1. monoclinic Li₅Cr₂H₁₂ (C2/m, No. 12): r2SCAN magnetic moment 0.0 μB/atom
2. orthorhombic BaLaDyMgS₅ (Cmc2₁, No. 36): PBE (remark: 4f moments left out) magnetic moment 0.0 μB/atom
3. orthorhombic Rb₃Mn₄CuP₄ (Amm2, No. 38): r2SCAN magnetic moment 0.0 μB/atom
4. rutile MgF2 (P42/mnm): PBE magnetic moment 0.0 μB/atom
5. OsRhSb5Se (P1): r2SCAN+rVV10 magnetic moment 0.0 μB/atom
6. hexagonal RuB (P6̄m2, No. 187): r2SCAN magnetic moment 0.0 μB/atom
7. trigonal TlBaLaI₆ (P312, No. 149): r2SCAN magnetic moment 0.0 μB/atom
8. cubic LiMn₃C (Pm3̄m, No. 221): r2SCAN magnetic moment 0.0 μB/atom
9. tetragonal Ti₂OI₂ (I4/mmm, No. 139): r2SCAN+rVV10 magnetic moment 0.0 μB/atom
10. monoclinic SrMnSi₂O₆ (C2/c, No. 15): r2SCAN+U magnetic moment 0.0 μB/atom
11. tetragonal CsSr₂Cl₅ (P4/mmm, No. 123): r2SCAN+rVV10 magnetic moment 0.0 μB/atom
12. orthorhombic Cu₂AlBS₄ (Pmn2₁, No. 31): PBE magnetic moment 0.0 μB/atom